When a C atom (in C6H15O3Si; bonded to 2 H, O and C; C-O 1.44 Å, C-C 1.51 Å; one of 2 alike) of the adsorbed product of the step O-H* + Si(OEt)4 → O-Si(OEt)3* + EtOH on a-InGaZnO4 (6.9 OH/nm²) (coverage 0.86 per nm²) is calculated with HSE06 ΔSCF on r2SCAN+rVV10 geometries (remark: not checked against measurements; one small patch, and a learned potential made the glass; the surface is metastable, as it has a lower form; the product may have lower forms), the core-level C 1s binding-energy shift (relative to C bonded to 2 H, O and C in gaseous Si(OEt)4) is -0.43 eV. When C at an interstitial position in the asymmetric Σ33 interface between (-2 -13 5)- and (-3 -3 2)-faced bcc Mo grains, 33.6° misorientation (site ranked 3 of 76 from the most stable by a learned potential, 0.72 solute atoms per nm²) is calculated with r²SCAN (remark: not checked against measurements), the segregation energy from its most stable site in bulk Mo (negative if bound) is -2.19 eV. We ran rev-vdW-DF2 on NbCl5 on the bare TiN(100) surface (coverage 0.86 per nm², intact) (remark: the same calculation in r2SCAN+rVV10 missed its lab check) and found that its adsorption energy (negative if bound) is -4.57 eV. When one impact of a neutral 15 eV Ar atom on bare Cu(111) (incident along the normal, aimed at a point 0.1 Å from the highest Cu atom, on a line that passes 0.10 Å from Cu at the top and 1.36 Å from Cu 2.1 Å below the top, slab at 0 K, depths below the host's highest atom, negative above it) is calculated with r2SCAN molecular dynamics (remark: one trajectory, not a mean), the kinetic energy of the slab (at 1.3 fs) is 0.00 eV, the kinetic energy of the slab (at 8.9 fs) is 0.00 eV, the kinetic energy of the slab (at 16.6 fs) is 0.00 eV, the kinetic energy of the slab (at 24.4 fs) is 0.01 eV, the kinetic energy of the slab (at 35.1 fs) is 3.70 eV and the kinetic energy of the slab (at 60.2 fs) is 5.89 eV. When the iron–osmium neutral-atom pair in isolation (lowest electronic state found, the interaction energy over the bare nuclei's repulsion) is calculated with scalar-relativistic r2SCAN (remark: not checked against measurements; lacks spin-orbit coupling, which matters here), the screening function (1.6 Å apart) is 0.000129, the screening function (1.8 Å apart) is -7.5e-05 and the screening function (2 Å apart) is -0.000187. When an In atom (bonded to 6 O at 2.05 to 2.48 Å) in amorphous indium gallium zinc oxide with an atomic ratio of In:Ga:Zn = 3:1:2 (defect-free, quenched sample 5) is calculated with HSE06 on r2SCAN geometries (remark: such values missed their lab check, which had only other elements; a learned potential made the glass), the quadrupole coupling C_Q of ¹¹⁵In is -298 MHz. When the aqueous cleavage of the Si-O bond of Si(CH3)(OH)2-OSiH3 (a cluster model of a low-k organosilicate) by HO2⁻ (keeping its O-O bond) (3 further explicit waters, etchant at 1 mol/L, associative path) is calculated with ωB97M-V/SMD//B3LYP-D4 (remark: this method missed its lab check), the Gibbs energy of the reactant complex relative to the separated reactants (25 °C) is -9.2 kJ/mol, the Gibbs energy of the first transition state relative to the separated reactants (Si-O forms, 25 °C) is 26.9 kJ/mol, the Gibbs energy of the intermediate relative to the separated reactants (adduct, 25 °C) is 18.5 kJ/mol, the Gibbs energy of the second transition state relative to the separated reactants (Si-O breaks, 25 °C) is 50.6 kJ/mol and the Gibbs energy of the product complex relative to the separated reactants (25 °C) is 6.6 kJ/mol. We ran r²SCAN on V_O in a-In-Ga-Zn-O (In:Ga:Zn = 1:1:2) (mean over sites) (remark: a learned potential made the glass; not checked against measurements) and found that its lowest single-hop barrier (charge +2, the vacancy moves) is 0.67 eV. We ran r²SCAN on W [No. 229] (in uniaxial strain normal to (110), lateral lattice held) and found that its longitudinal modulus (at small strain) is 540 GPa. When Au_i in diamond (C) is calculated with DD-RSH-CAM (remark: a lower state may be missing; a further charge may be stable; the guest may have taken a host atom's site; this method missed its lab check), the highest stable charge is 2 e and the lowest stable charge is -1 e. We ran DD-PBE0 on HSE06 geometries on V_Al in θ-Al2O3 (charge -2, spin 1/2, on the Al site with 4 O at a mean 1.77 Å, about Cs symmetry) and found that its net spin on all the Al atoms is -0.01 electrons and its net spin on all the O atoms is 1.01 electrons. We ran B3LYP-D4/C-PCM on the third transition state in the aqueous cleavage of the Si-O bond of Si(OSiH3)2(OH)-OSiH3 (a cluster model of SiO2) by NH2OH (by its O) (3 further explicit waters, etchant at 1 mol/L, associative path; at this point: Si-O breaks) and found that its Si-O distance (bond to the leaving group) is 2.196 Å and its magnitude of the imaginary frequency is 94 cm-1. We ran ωB97M-V//ωB97X-D3(BJ) on cleavage of the RuBr(CO)3–Br bond in gas-phase RuBr2(CO)3 (remark: not checked against measurements) and found that its bond dissociation energy at 0 K is 2.31 eV. When 3-layer MoS2 with AbA CaC AbA stacking (sites lettered from the bottom, anions in capitals) is calculated with LDA (remark: not checked against measurements), the mean electrostatic potential at layer 2's atoms minus layer 1's (from the bottom) is 94.8 mV and the mean electrostatic potential at layer 3's atoms minus layer 2's (from the bottom) is -94.8 mV. We ran r2SCAN-D4//ωB97X-D3(BJ) on gaseous PdO (name: palladium monoxide) (remark: not checked against measurements) and found that its vertical ionization energy is 8.81 eV, its adiabatic ionization energy is 8.75 eV, its vertical electron affinity is 1.80 eV, its adiabatic electron affinity is 1.81 eV and its anion vertical detachment energy is 1.81 eV. We ran ωB97M-V/C-PCM//B3LYP-D4 on the aqueous-phase reaction of F⁻ with Si(GeH3)(SiH3)(OH)-H (SiGe cluster model) that breaks the Si-H bond (3 further explicit waters, etchant at 1 mol/L, associative path) (remark: this method missed its lab check; no saddle was found, so a constrained structure stands in for it) and found that its Gibbs energy of the second transition state relative to the separated reactants (Si-H breaks, 25 °C) is 73.5 kJ/mol. We ran PBEsol on rescaled r2SCAN geometries on an unsupported 1.04-nm-thick nanosheet with (100) faces, made of AlRu [No. 221] (7 atomic layers, both faces Al-terminated, 300 K, current along [010]) (remark: not checked against measurements) and found that its ballistic conductance per width is 10.8 G₀/nm, its ballistic conductance per cross-sectional area is 0.806 ×10¹⁵ S/m², its ratio to the bulk's ballistic conductance per area is 0.630 and its ratio to the bulk's conductivity (at the same constant relaxation time) is 0.584. We ran LAK on r2SCAN geometries on heavily H-doped ZnO (P6₃mc) at a doping level of 8.8×10²⁰ cm⁻³ (2.08% of O replaced) (periodic array of neutral dopants, at the undoped r2SCAN lattice, site symmetry 3m, no spin-orbit coupling) (remark: not checked against measurements; another form is close in energy, and other methods may prefer it) and found that its shift of the valence band edge on doping (aligned at the host's cores) is -0.035 eV, its spectral weight kept by the valence band edge is 91 %, its share of the valence band edge on H is 0.0 %, its shift of the conduction band edge on doping (aligned at the host's cores) is 0.134 eV, its spectral weight kept by the conduction band edge is 96 % and its share of the conduction band edge on H is 1.9 %. When an O atom (bonded to 2 Ga and 2 Zn; 2.48 Å from the defect) (the higher in coupling of 2 such) at an O vacancy holding two H (charge 0; as two H on metals; the missing O was bonded to 1 Ga and 3 Zn; nearest metals Ga at 1.8 Å, Zn at 2.0 Å, Zn at 2.2 Å, Zn at 2.2 Å and Ga at 3.0 Å) in amorphous indium gallium zinc oxide with an atomic ratio of In:Ga:Zn = 1:3:2 is calculated with r²SCAN (remark: such values missed their lab check; a learned potential made the glass; the sign means little, as η is near 1), the quadrupole coupling C_Q of ¹⁷O is 2.84 MHz and the field-gradient asymmetry η is 0.97. We ran GGA-PBEsol on F_i in ordered Hf0.5Zr0.5O2 [No. 7] (an ordered alloy, in the lowest form on its migration path) (remark: a rival form or path lies close; not checked against measurements) and found that its relaxation volume (charge -1, Fermi level at the valence band top) is 5.8 Å³ and its relaxation volume (charge -1, Fermi level at the conduction band bottom) is 3.5 Å³. We ran GGA-PBEsol on planar-constrained hexagonal h-ZnO with 25% of the cations replaced by Ca (stress-free, one quasi-random Zn36Ca12O48 cell) (remark: not checked against measurements) and found that its lattice constant a is 3.533 Å and its lattice constant c is 4.570 Å. When a free-standing wurtzite (P6_3mc) AlN(10-10) slab with 6 cation layers (2×1 cell, with 2 H2O taken up on each face per 31 Å² cell) is calculated with r2SCAN+rVV10 (remark: not checked against measurements; sensitive to the arrangement of H; the k-mesh can miss a band edge), the electron affinity (from the bulk band edge, mean of both faces) is 2.15 eV. We ran r2SCAN+rVV10 on Ta- and N-doped o-HfO2 (Pca2₁), Ta on 12.5% of cation sites and N on 6.25% of anion sites (stress-free, one quasi-random Hf28Ta4O60N4 cell, single domain, axis 1 the long one and 3 along the polarization as counted from fluorite) (remark: not checked against measurements) and found that its elastic constant C11 is 415 GPa, its elastic constant C22 is 428 GPa, its elastic constant C33 is 425 GPa, its elastic constant C23 is 141 GPa, its elastic constant C13 is 121 GPa and its elastic constant C12 is 156 GPa. We ran optB88-vdW//rev-vdW-DF2 on the surface reaction Al(CH3)_ad → Al_ad + CH3_ad on Ru(10-11) (remark: this method puts whole depositions too far uphill) and found that its reaction energy (each species adsorbed separately) is -0.03 eV.